Calculated properties

| compound | space group | functional | size of the Ru NMR quadrupolar coupling CQ [MHz] | frequency of the uppermost Ru NQR line [MHz] | principal EFG component Vzz at the P site [×10²¹ V/m²] | EFG asymmetry parameter η at the P site |
|---|---|---|---|---|---|---|
| tetragonal SrRuP | P4/nmm, #129 | r2SCAN+rVV10 | 55.1 | 16.5 | -1.06 | 0.00 |